{"formula": "SrCuIrO6", "sg": "C2", "xc": "r²SCAN", "⟨q_Bader⟩(Sr) [e]": 1.71, "⟨q_Bader⟩(Cu) [e]": 1.38, "⟨q_Bader⟩(Ir) [e]": 2.41, "⟨q_Bader⟩(O) [e]": -0.92}
{"formula": "MgRhF6", "sg": "P312", "xc": "r²SCAN", "⟨q_Bader⟩(Mg) [e]": 1.81, "⟨q_Bader⟩(Rh) [e]": 2.07, "⟨q_Bader⟩(F) [e]": -0.65}
{"formula": "Nb2Pd3Cu", "sg": "P4/mmm", "xc": "r²SCAN", "⟨q_Bader⟩(Nb) [e]": 0.97, "⟨q_Bader⟩(Pd) [e]": -0.71, "⟨q_Bader⟩(Cu) [e]": 0.18}
{"formula": "C26H29HgNO3", "sg": "P1", "xc": "r2SCAN+rVV10", "⟨q_Bader⟩(N) [e]": -1.08, "⟨q_Bader⟩(H) [e]": 0.03, "⟨q_Bader⟩(Hg) [e]": 0.58, "⟨q_Bader⟩(C) [e]": 0.12, "⟨q_Bader⟩(O) [e]": -1.14}
{"formula": "Ba5GeSi2", "sg": "I4/mcm", "xc": "r²SCAN", "⟨q_Bader⟩(Ba) [e]": 1.08, "⟨q_Bader⟩(Ge) [e]": -2.20, "⟨q_Bader⟩(Si) [e]": -1.60}
{"formula": "Pu2HBr3", "sg": "C2/m", "xc": "r2SCAN+U", "⟨q_Bader⟩(Pu) [e]": 1.45, "⟨q_Bader⟩(H) [e]": -0.74, "⟨q_Bader⟩(Br) [e]": -0.72}
{"formula": "Cs3Cu2HgCl9", "sg": "P-3m1", "xc": "r2SCAN+U+rVV10", "⟨q_Bader⟩(Cs) [e]": 0.87, "⟨q_Bader⟩(Cu) [e]": 0.91, "⟨q_Bader⟩(Hg) [e]": 0.95, "⟨q_Bader⟩(Cl) [e]": -0.60}
{"formula": "Hf15SiO32", "sg": "P1", "xc": "r²SCAN", "⟨q_Bader⟩(Hf) [e]": 2.73, "⟨q_Bader⟩(Si) [e]": 3.28, "⟨q_Bader⟩(O) [e]": -1.38}